We ran r2SCAN+rVV10 with HSE06 band edges on a NiS(022̄1) (R3m) contact to BaTe(100) (Fm3̄m) (remark: this method failed a lab check: a barrier's change between two metals on one substrate) and found that its Schottky barrier to the conduction band is 1.26 eV and its Schottky barrier to the valence band is 0.783 eV.
When a CoGa(111) (Pm3̄m) contact to Ag₂BaSnSe₄(010) (I222) is calculated with r2SCAN+rVV10 with HSE06 band edges (remark: this method failed a lab check: a barrier's change between two metals on one substrate), the Schottky barrier to the conduction band is 0.788 eV and the Schottky barrier to the valence band is 0.0847 eV.
We ran r2SCAN+rVV10 with HSE06 band edges on Ni(111)/BeAl₂O₄(100) and found that its Schottky barrier to the conduction band is 5.16 eV.
When a Pt(111) (Fm3̄m) contact to AlAsO₄(011̄2) (P3₁21), coincidence cell 2 is calculated with r2SCAN+rVV10 with HSE06 band edges (remark: this method failed a lab check: a barrier's change between two metals on one substrate), the Schottky barrier to the conduction band is 2.78 eV and the Schottky barrier to the valence band is 3.45 eV.
We ran r2SCAN+rVV10 with HSE06 band edges on a Cu₃Al(001) (Pmmn) contact to CdS(101̄0) (P6₃mc) (remark: this method failed a lab check: a barrier's change between two metals on one substrate) and found that its Schottky barrier to the conduction band is 0.293 eV and its Schottky barrier to the valence band is 1.90 eV.
When a Ta₂Se(001) (P4/nmm) contact to ZnSe(110) (F4̄3m) is calculated with r2SCAN+rVV10 with HSE06 band edges (remark: this method failed a lab check: a barrier's change between two metals on one substrate), the Schottky barrier to the conduction band is 0.0585 eV and the Schottky barrier to the valence band is 2.28 eV.
When an IrSi contact on InAlAs₂(110) is calculated with r2SCAN with HSE06 band edges (remark: this method failed a lab check: a barrier's change between two contacts on one III–V crystal; this method failed a lab check: a barrier's change between two nitrides or other such compounds on Si or Ge), the Schottky barrier to the conduction band is 0.428 eV and the Schottky barrier to the valence band is 0.932 eV.
When a Hf₃Ge(110) (P4₂/n) contact to Cu₃NbS₄(110) (P4̄3m) is calculated with r2SCAN+rVV10 with HSE06 band edges (remark: this method failed a lab check: a barrier's change between two metals on one substrate), the Schottky barrier to the conduction band is 0.645 eV and the Schottky barrier to the valence band is 1.93 eV.
When a WB(112) (I4₁/amd) contact to BaAl₂Te₄(100) (P4/nbm) is calculated with r2SCAN+rVV10 with HSE06 band edges (remark: this method failed a lab check: a barrier's change between two metals on one substrate), the Schottky barrier to the conduction band is 0.857 eV and the Schottky barrier to the valence band is 1.15 eV.
When a LaRh₂(110) (Fd3̄m) contact to Li₂S(110) (Fm3̄m), coincidence cell 2 is calculated with r2SCAN+rVV10 with HSE06 band edges (remark: this method failed a lab check: a barrier's change between two metals on one substrate), the Schottky barrier to the conduction band is 1.58 eV and the Schottky barrier to the valence band is 2.74 eV.
When an Ac(111) (Fm3̄m) contact to InSe(0001) (P6₃/mmc) is calculated with r2SCAN+rVV10 with HSE06 band edges (remark: this method failed a lab check: a barrier's change between two metals on one substrate), the Schottky barrier to the conduction band is 0.652 eV and the Schottky barrier to the valence band is 0.469 eV.
When a CoSi₂(111) (Fm3̄m) contact to MgGeP₂(110) (I4̄2d) is calculated with r2SCAN+rVV10 with HSE06 band edges (remark: this method failed a lab check: a barrier's change between two metals on one substrate), the Schottky barrier to the conduction band is 0.968 eV and the Schottky barrier to the valence band is 1.12 eV.
We ran r2SCAN+rVV10 with HSE06 band edges on monolayer WSSe (Se side down) on Mo(110) (remark: this method failed a lab check: a barrier's change between two contacts, against spectra) and found that its Schottky barrier to the conduction band is 0.891 eV and its Schottky barrier to the valence band is 1.04 eV.
We ran r2SCAN+rVV10 with HSE06 band edges on a TaB(010) (Cmcm) contact to NaTlO₂(101̄1) (R3̄m) (remark: this method failed a lab check: a barrier's change between two metals on one substrate) and found that its Schottky barrier to the conduction band is -0.206 eV and its Schottky barrier to the valence band is 2.03 eV.
We ran r2SCAN+rVV10 with HSE06 band edges on a WB(112) (I4₁/amd) contact to PdF₄(010) (Fdd2) (remark: this method failed a lab check: a barrier's change between two metals on one substrate) and found that its Schottky barrier to the conduction band is 1.15 eV and its Schottky barrier to the valence band is 1.80 eV.
When a MgPd(100) (Pm3̄m) contact to ZrO₂(100) (Pca2₁) is calculated with r2SCAN+rVV10 with HSE06 band edges (remark: this method failed a lab check: a barrier's change between two metals on one substrate), the Schottky barrier to the conduction band is 0.832 eV and the Schottky barrier to the valence band is 4.67 eV.